{"compound": "VNbFe4", "space_group": "F-43m", "system": "using the VReFe4 cell parameters", "method": "r2SCAN meta-GGA", "mean NN distance [Å]": 2.494, "mean Nb-site bond distance (CN = 16) [Å]": 2.804}
{"compound": "SbI3", "space_group": "C2/m", "system": "using the RuI3 cell parameters", "method": "r²SCAN+rVV10", "mean NN distance [Å]": 2.937, "mean Sb-site bond distance (CN = 6) [Å]": 2.939}
{"compound": "SrTi3O7", "space_group": "P21/m", "system": "ε = +2% along [100], all other strain components zero", "method": "r2SCAN meta-GGA", "mean NN distance [Å]": 1.910, "shortest O–neighbor distance in the first coordination shell [Å]": 1.771, "first-shell O bond distance (max.) [Å]": 2.423}
{"compound": "YFeGa", "space_group": "P4/nmm", "system": "(110)-plane biaxial strain: +2%, cell clamped out of plane", "method": "r2SCAN meta-GGA", "mean NN distance [Å]": 2.579, "shortest Ga–neighbor distance in the first coordination shell [Å]": 2.448, "first-shell Ga bond distance (max.) [Å]": 2.448}
{"compound": "NpCuPO", "space_group": "P4/nmm", "system": "ε = +2.4% along [001], all other strain components zero", "method": "DFT (PBEsol)", "mean NN distance [Å]": 2.317, "shortest O–neighbor distance in the first coordination shell [Å]": 2.278, "first-shell O bond distance (max.) [Å]": 2.278}
{"compound": "UPt2In", "space_group": "I4/mmm", "system": "(001)-plane biaxial strain: +3%, cell clamped out of plane", "method": "DFT (PBEsol)", "mean NN distance [Å]": 2.976, "shortest U–neighbor distance in the first coordination shell [Å]": 2.976, "first-shell U bond distance (max.) [Å]": 2.976}
{"compound": "TaRh2", "space_group": "Cmmm", "system": "(100)-plane biaxial strain: +1.5%, cell clamped out of plane", "method": "r2SCAN meta-GGA", "mean NN distance [Å]": 2.716, "shortest Rh–neighbor distance in the first coordination shell [Å]": 2.692, "first-shell Rh bond distance (max.) [Å]": 2.924}
{"compound": "Y4Bi2Se9", "space_group": "P-1", "system": "using the Bi2Sb4Se9 cell parameters", "method": "r²SCAN+D3(BJ)", "mean NN distance [Å]": 2.784, "mean Y-site bond distance (CN = 6) [Å]": 2.864}